Calculated properties

Na2Mg2NiH6 in Pnma, #62, Vac_H defect, Wyckoff 8d, x = 0.22, y = 0.48, z = 0.87, at equilibrium with the competing phases the host would decompose into | r²SCAN with HSE06 band edges | defect formation enthalpy with the Fermi energy at midgap: 0.78 eV
LaIrIn4 in Cmcm, (100) surface, ending in LaIrIn4 over LaIrIn4 | DFT-r2SCAN | change in distance of the outermost Ir atoms from the slab midplane on relaxation: -0.21 Å | change in distance of the outermost La atoms from the slab midplane on relaxation: -0.14 Å
CdIn4As4S(01-120) surface in R3m, #160, terminated by CdIn4As4S over CdIn4As4S | r²SCAN+rVV10 | average surface energy: 0.67 J/m2 | mean tensile surface stress averaged over in-plane directions: 0.5 N/m
rock-salt ZnO in Fm-3m, (311) surface, ending in half a plane of O over Zn, from the bulk band edges | DFT-HSE06 | valence band maximum below the vacuum level: 6.73 eV; vs measured: ZnO (P63mc): ionisation energy 8 eV (approximate)